orthorhombic K₂Li₄SbAs (space group #25) | DD-r²SCANH | calculated band gap Eg: 1.80 eV